Task: estimate the r2SCAN result for Cl-doped Cu Σ5 (210)[001] symmetric tilt grain boundary (fcc) (one solute atom per 0.86 nm²) (remark: not checked against measurements).
Answer: free-surface segregation energy, ΔE_seg^FS, relative to substitutional solute in bulk Cu, with the solute where cleavage leaves it (negative = segregation favored) -4.12 eV

Task: estimate the r2SCAN result for Bi segregant at the N-terminated Cu(111)/WC-type TaN(0001) coincidence interface (one solute atom per 0.66 nm², matched at 4:3 surface cells, rotated by 30°, TaN strained by -0.6% and -0.6%) (remark: not checked against measurements; an idealized interface, with no sites tried inside the TaN; the fracture surfaces are metastable).
Answer: E_seg,FS (solute, bulk Cu substitutional site to TaN fracture surface, negative if bound) -2.83 eV

Task: estimate the r2SCAN result for S at the Cu(111)/Ru(0001) coincidence interface (one solute atom per 0.72 nm², matched at 13:12 surface cells, rotated by 16.1°, Ru strained by -2.7% and -2.7%) (remark: not checked against measurements; an idealized interface, with no sites tried inside the Ru; the conductor would break within itself first).
Answer: free-surface segregation energy of a solute from a substitutional site in bulk Cu to the Cu fracture surface (negative if bound) -2.22 eV